Computed values

ScGaN2 (P3m1), on the lattice of InGaN2 by MACE-MPA-0 (machine-learned potential) -> Voigt–Reuss–Hill shear modulus 44.98 GPa, polycrystalline Young's modulus (Hill) 115.2 GPa, elastic constant C11 162.9 GPa, elastic constant C12 55.17 GPa, elastic constant C13 46.21 GPa, elastic constant C33 164.8 GPa
Zn2HgS2Se (P3m1) by Stillinger-Weber (force field) -> Voigt–Reuss–Hill shear modulus 25.91 GPa, polycrystalline Young's modulus (Hill) 69.86 GPa, elastic constant C11 108.5 GPa, elastic constant C12 56.92 GPa, elastic constant C13 58.74 GPa, elastic constant C33 126.5 GPa
MgZnIn4O8 (F-43m) by PW91 -> Voigt–Reuss–Hill shear modulus 56.14 GPa, polycrystalline Young's modulus (Hill) 147.9 GPa, elastic constant C11 190.8 GPa, elastic constant C12 107.2 GPa, elastic constant C44 68.39 GPa
NaAgSe (P4/nmm) by PET-MAD-S 1.6 (machine-learned potential) -> Voigt–Reuss–Hill shear modulus 16.81 GPa, polycrystalline Young's modulus (Hill) 43.89 GPa, elastic constant C11 65.92 GPa, elastic constant C12 17.44 GPa, elastic constant C13 27.15 GPa, elastic constant C33 63.44 GPa
potassium cadmium trifluoride (Pm-3m), lattice fixed to that of KZnF3 by WC -> Voigt–Reuss–Hill shear modulus 27.16 GPa, polycrystalline Young's modulus (Hill) 77.56 GPa, elastic constant C11 341.9 GPa, elastic constant C12 96.86 GPa, elastic constant C44 2.37 GPa
iron orthotantalate (P2_1/c) by PET-OMat-S (machine-learned potential) -> Voigt–Reuss–Hill shear modulus 64.68 GPa, polycrystalline Young's modulus (Hill) 174.5 GPa, VRH Poisson's ratio 0.349, longitudinal sound speed in the polycrystalline material 6.207 km/s, transverse wave speed cT in a polycrystalline solid 2.992 km/s, elastic-constant Debye temperature TD 443.3 K
Ba2ZrGeO6 (Amm2), lattice fixed to that of Pb2ZrGeO6 by MACE-MPA-0 (machine-learned potential) -> Voigt–Reuss–Hill shear modulus 47.06 GPa, polycrystalline Young's modulus (Hill) 120.3 GPa, VRH Poisson's ratio 0.278, longitudinal sound speed in the polycrystalline material 5.008 km/s, transverse wave speed cT in a polycrystalline solid 2.779 km/s, elastic-constant Debye temperature TD 377.4 K
B2 AlCo by MACE-MPA-0 (machine-learned potential) -> Voigt–Reuss–Hill shear modulus 116.0 GPa, polycrystalline Young's modulus (Hill) 289.1 GPa, elastic constant C11 307.1 GPa, elastic constant C12 130.8 GPa, elastic constant C44 139.5 GPa, VRH Poisson's ratio 0.246; vs experiment: Young's modulus = 300 GPa